DFT results

compound; symmetry; case; lab value; theory; remark; ionization energy [eV]
alpha-quartz SiO2(0001) surface; -; d_slab = 10.9 Å; SiO2 (amorphous): ionisation energy 9.4 eV; GGA-PBE; -; 8.36
KSbSe2(001) surface; No. 13; d_slab = 6.3 Å; -; HSE06@PBE; -; 5.32
AlGa2As2Sb(11-20) surface; No. 156; d_slab = 4.1 Å; -; HSE06 hybrid DFT; -; 5.66
Ga3PAsSb(11-20) surface; No. 156; d_slab = 8.0 Å; -; GGA-PBE; -; 4.76
CsI; Fm-3m; (001) surface, 11.7 Å film; CsI (Pm-3m): ionisation energy 6.45 eV (photoelectric threshold); r2SCAN+D4; -; 5.66
Zn3SSe2(11-20) surface; No. 156; d_slab = 6.0 Å; -; GGA-PBE; -; 5.81
BaTeO3; P21/m; (001) surface, 13.5 Å film; -; SCAN; -; 5.33
P; -; substitutional antimony atom in a sheet, with 12.5% antimony; -; revTPSS; doubtful; 6.06
Sn2ZrSe6; No. 12; ultrathin sheet, number of layers: 1; -; GGA-PBE; -; 5.71
HfS2; -; sheet; -; HSE03; -; 6.88
InAlSb2; P3m1; (11-20) surface, 4.5 Å film; -; HSE06@PBE; -; 5.48
matlockite-type SrFBr(100) surface; -; d_slab = 4.2 Å; -; HSE06@PBE; -; 7.91